First-principles data

According to r²SCAN, Mo2NiB2 (P4/mbm) has a shear modulus of 162.2 GPa and a Young's modulus of 415 GPa.

At the r²SCAN+rVV10 level, LaCCl (C2/m) shows a shear modulus of 17 GPa and a Young's modulus of 43 GPa.

According to LDA, larnite (Ca2SiO4) has a shear modulus of 60 GPa and a Young's modulus of 155 GPa. In the lab, Ca2SiO4 (phase not stated) shows a Young's modulus of 140 GPa.

According to r²SCAN, rhombohedral SrSn2 (R-3m, rhombohedral) has a shear modulus of 24 GPa and a Young's modulus of 61 GPa.

At the r²SCAN level, L12 Fe3Ga shows a shear modulus of 62 GPa and a Young's modulus of 166 GPa.

At the r²SCAN level, cubic Co7Ir (Fm-3m, cubic) shows a shear modulus of 106 GPa and a Young's modulus of 273 GPa.

According to r²SCAN, hexagonal MoCrP2 (P-6m2, hexagonal) (no spin) has a shear modulus of 142 GPa and a Young's modulus of 349 GPa.

According to r²SCAN+rVV10, triclinic AgGeBr3 (P1, triclinic) has a shear modulus of 7 GPa and a Young's modulus of 19 GPa.

According to r²SCAN, V4SiC3 (P63/mmc) has a shear modulus of 153 GPa and a Young's modulus of 382 GPa.

At the r²SCAN level, monoclinic SrSiH6 (C2/c, monoclinic) shows a shear modulus of 23 GPa and a Young's modulus of 58 GPa.

At the r²SCAN+U level, Sr2MoO4 (I4/mmm) shows a shear modulus of 72 GPa and a Young's modulus of 183 GPa.

At the r²SCAN+rVV10 level, monoclinic Y5GeSe5 (C2/m, monoclinic) shows a shear modulus of 44 GPa and a Young's modulus of 109 GPa.

According to r²SCAN, rhombohedral CrRu4 (R-3m, rhombohedral) has a shear modulus of 155 GPa and a Young's modulus of 389 GPa.

At the r²SCAN+rVV10 level, triclinic Cs8Pb3Sn2S4 (P1, triclinic) shows a shear modulus of 5 GPa and a Young's modulus of 13 GPa.

According to GGA-PBEsol, monoclinic MoMnC (P21/c, monoclinic) has a shear modulus of 115 GPa and a Young's modulus of 298 GPa.

According to r²SCAN, tetragonal Li3Mn4CuP4 (P-42m, tetragonal) has a shear modulus of 45 GPa and a Young's modulus of 110 GPa.

According to r²SCAN, triclinic K4Pt5I6Cl12 (P-1, triclinic) has a shear modulus of 4 GPa and a Young's modulus of 10 GPa.

According to LDA, tetragonal Ti5Fe3Rh5Sn5 (I-4m2, tetragonal) has a shear modulus of 57 GPa and a Young's modulus of 154 GPa.

According to r²SCAN+U, NiFe2O4 (C2/m) has a shear modulus of 76 GPa and a Young's modulus of 202 GPa. In experiments on NiFe2O4 (Fd-3m), the shear modulus is 73.4 GPa (polycrystal, 298 K) and the Young's modulus is 180 GPa.

According to r²SCAN, tetragonal Mn4Co8Ge3P (I4/mmm, tetragonal) has a shear modulus of 106 GPa and a Young's modulus of 273 GPa.

According to r²SCAN, cubic MnAs (F-43m, cubic) has a shear modulus of 4 GPa and a Young's modulus of 11 GPa.

According to r²SCAN+rVV10, monoclinic Zr11P4S24 (C2/m, monoclinic) has a shear modulus of 23 GPa and a Young's modulus of 57 GPa.

According to r²SCAN+rVV10, trigonal LiSc2O2N (P-3m1, trigonal) has a shear modulus of 90 GPa and a Young's modulus of 222 GPa.

At the r²SCAN+rVV10 level, rhombohedral BaIn2Ge2As2 (R3m, rhombohedral) shows a shear modulus of 30 GPa and a Young's modulus of 77 GPa.

At the r²SCAN level, LaMnN2 (C2) shows a shear modulus of 64 GPa and a Young's modulus of 164 GPa.

At the GGA-PBEsol level, tetragonal Sc2WNiOs4B2 (P4/mbm, tetragonal) shows a shear modulus of 147 GPa and a Young's modulus of 376 GPa.

At the r²SCAN level, rhombohedral CoAl3O6 (R32, rhombohedral) shows a shear modulus of 166 GPa and a Young's modulus of 411 GPa.

According to r²SCAN, tetragonal La3V4O12 (P42/mmc, tetragonal) has a shear modulus of 95 GPa and a Young's modulus of 244 GPa.

At the r²SCAN level, orthorhombic Cs2Mn3S4 (Ibam, orthorhombic) shows a shear modulus of 18 GPa and a Young's modulus of 44 GPa.

According to r²SCAN, Ca2NiCoN2 (P42/mnm) has a shear modulus of 57 GPa and a Young's modulus of 147 GPa.

According to r²SCAN+rVV10, orthorhombic C2N2Se2 (P212121, orthorhombic) has a shear modulus of 5 GPa and a Young's modulus of 14 GPa.

According to r²SCAN, TaMoC (C2/m) has a shear modulus of 152 GPa and a Young's modulus of 384 GPa.